Calculated properties

r2SCAN+rVV10 with HSE06 band edges gives the V_Sn defect in ordered Mg0.5Hg0.5SnP2 (space group I-4, No. 82) (site 2d at 0 0.5 0.75) a no. of unpaired e⁻ (charge +2) of 0.00, a no. of unpaired e⁻ (charge +1) of 1 and a no. of unpaired e⁻ (charge 0) of 0.00.